Simulation summary

Q: What does r²SCAN give for Na diffusing by the vacancy mechanism in NbSi2 (P6222, #180) (substituting for Si, as a complex with a vacant Si site) (remark: not checked against measurements)?
A: The solute–vacancy binding energy (positive = attractive) is 0.77 eV.

Task: estimate the PBEsol on r2SCAN geometries result for Hf migration by the vacancy mechanism in IrAl (Pm-3m) (on Al's site, paired with a vacancy of Al) (remark: not checked against measurements).
Answer: solute–vacancy binding energy (positive = attractive) 0.15 eV

Task: estimate the optB86b-vdW on r2SCAN geometries result for Sb diffusing by the vacancy mechanism in IrSi (Pnma, #62) (at a Si lattice site with a paired Si vacancy, cell axes ordered b < a < c) (remark: not checked against measurements).
Answer: solute–vacancy binding energy (positive = attractive) 0.44 eV

Q: What does optB86b-vdW on r2SCAN geometries give for Li migration by the vacancy mechanism in HfC (Fm-3m) (on Hf's site, paired with a vacancy of Hf) (remark: not checked against measurements)?
A: The solute–vacancy binding energy (positive = attractive) is 2.48 eV.

Task: estimate the PBEsol on r2SCAN geometries result for Cd diffusing by the vacancy mechanism in MoN (Pnma, #62) (on the Mo site, paired with a V_Mo, axes b < c < a) (remark: not checked against measurements; the perfect host can distort, which makes this less sure; a structure wasn't relaxed in its final electronic state).
Answer: solute–vacancy binding energy (positive = attractive) 0.66 eV

Q: What does PBEsol on r2SCAN geometries give for In diffusing by the vacancy mechanism in HfN (Fm-3m, #225) (substituting for Hf, as a complex with a vacant Hf site) (remark: not checked against measurements)?
A: The solute–vacancy binding energy (positive = attractive) is 0.16 eV.

Q: What does optB86b-vdW on r2SCAN geometries give for Sn diffusing by the vacancy mechanism in AlOs (Pm-3m, #221) (substituting for Al, as a complex with a vacant Al site) (remark: not checked against measurements; in the lowest pair an atom of Os has filled the Al vacancy and left its own site empty)?
A: The solute–vacancy binding energy (positive = attractive) is 0.49 eV.

Q: What does PBEsol on r2SCAN geometries give for Hf migration by the vacancy mechanism in TaSi2 (P6222) (on Ta's site, paired with a vacancy of Ta) (remark: not checked against measurements)?
A: The solute–vacancy binding energy (positive = attractive) is 0.10 eV.

Task: estimate the RPBE on r2SCAN geometries result for Mo diffusing by the vacancy mechanism in Al3Ti (I4/mmm, #139) (begun from Mo on an Al site and an Al vacancy, lowest pair configuration with Mo relocated to an Ti site) (remark: not checked against measurements; a lower, disordered structure isn't counted; the host rearranges differently round the pair and the lone vacancy).
Answer: solute–vacancy binding energy (positive = attractive) 0.76 eV

Task: estimate the PBEsol on r2SCAN geometries result for Hf diffusing by the vacancy mechanism in RhSi (Pnma, #62) (at a Rh lattice site with a paired Rh vacancy, cell axes ordered b < a < c) (remark: not checked against measurements; may not be converged with the cell's size).
Answer: solute–vacancy binding energy (positive = attractive) 0.48 eV